{"compound": "rock-salt ScAs", "space_group": "Fm-3m", "system": "(001) surface, 8.1 Å film", "method": "hybrid DFT (HSE06)", "work function [eV]": 4.05}
{"compound": "YScAs(100) surface", "space_group": "P4/nmm, #129", "system": "8.1 Å thick film", "method": "DFT (PBEsol)", "work function [eV]": 3.40}
{"compound": "RuNiSi", "system": "(001) film, ≈10-Å-thick layer with the outermost Ni substituted by Ir, indices in the ordered crystal's lattice basis", "method": "mBEEF", "work function [eV]": 5.02}
{"compound": "LaYAl2(110) surface", "space_group": "P4/mmm, #123", "system": "15.5 Å thick film", "method": "hybrid DFT (HSE06)", "work function [eV]": 3.02}
{"compound": "MgYRh4Sb2(11-20) surface", "space_group": "R-3m, #166", "system": "11.1 Å thick film", "method": "DFT (LDA)", "work function [eV]": 3.94}
{"compound": "TaMn2S6", "system": "Se substituting for S (next to 2 Mn and 1 Ta) in a sheet, 1 in 18", "method": "DFT (r2SCAN)", "remark": "doubtful: the result may have an error that comes from the set-up or the analysis", "work function [eV]": 5.37}
{"compound": "Mg3ZrPt2(110) surface", "space_group": "Pmc21, #26", "system": "7.4 Å thick film", "method": "DFT (r2SCAN)", "work function [eV]": 3.69}
{"compound": "Sc2RuNi(110) surface", "space_group": "P4/mmm, #123", "system": "9.0 Å thick film", "method": "DFT (LDA)", "work function [eV]": 3.71}
{"compound": "MgHf2Ni2", "system": "(100) film, ≈7-Å-thick layer with the outermost Hf substituted by Sc, indices in the ordered crystal's lattice basis", "method": "DFT (r2SCAN)", "work function [eV]": 3.54}
{"compound": "Ga2BAs3", "space_group": "I-4m2", "system": "(100) surface, 7.5 Å film", "method": "DFT (PBEsol)", "remark": "doubtful", "work function [eV]": 4.69}
{"compound": "MgY4Zn2Al(10-10) surface", "space_group": "R-3m, #166", "system": "5.9 Å thick film", "method": "r2SCAN+D3(BJ)-ATM", "work function [eV]": 3.27}
{"compound": "Pd2NiTe6", "space_group": "C2/m", "system": "(010) surface, 8.0 Å film", "method": "DFT (PBEsol)", "work function [eV]": 4.68}
{"compound": "Cu2I3(010) surface", "space_group": "Cc, #9", "system": "6.1 Å thick film", "method": "DFT (r2SCAN)", "work function [eV]": 6.01}
{"compound": "Y4IrAg3(110) surface", "space_group": "P4/mmm, #123", "system": "7.4 Å thick film", "method": "r2SCAN+rVV10", "work function [eV]": 3.40}
{"compound": "Y6MnSn2", "space_group": "P-62m", "system": "(10-10) surface, 14.0 Å film", "method": "DFT (r2SCAN)", "work function [eV]": 3.09}
{"compound": "YAuAgAl", "space_group": "F-43m", "system": "(110) surface, 4.8 Å film", "method": "optB88-vdW", "work function [eV]": 2.98}
{"compound": "SnZnTe2", "space_group": "P63mc, #186", "system": "sheet, 3L", "method": "PBEsol+D3(BJ)", "remark": "doubtful", "work function [eV]": 5.63}
{"compound": "La2YSc(11-20) surface", "space_group": "R3m, #160", "system": "3.5 Å thick film", "method": "r2SCAN+SOC", "work function [eV]": 2.72}
{"compound": "ZrGe (zirconium monogermanide)", "space_group": "Cmcm, #63", "system": "(010) face, 5.0 Å thick film", "method": "DFT (r2SCAN)", "work function [eV]": 3.46}
{"compound": "TaMoS2Te2", "system": "sheet", "method": "DFT (PBEsol)", "remark": "doubtful", "work function [eV]": 4.87}
{"compound": "MgZnIn", "system": "(11-20) film, about 9 Å thick, with Sn for the outermost In", "method": "DFT (r2SCAN)", "work function [eV]": 4.25}
{"compound": "TiAu2Zn2(001) surface", "space_group": "Cmcm, #63", "system": "8.6 Å thick film", "method": "rev-vdW-DF2", "work function [eV]": 4.67}
{"compound": "Pd2Ni6N(111) surface", "space_group": "Fm-3m, #225", "system": "16.9 Å thick film", "method": "r2SCAN+rVV10", "work function [eV]": 5.27}
{"compound": "MnPd2Sn(110) surface", "space_group": "Fm-3m, #225", "system": "6.7 Å thick film", "method": "r2SCAN+rVV10", "work function [eV]": 4.58}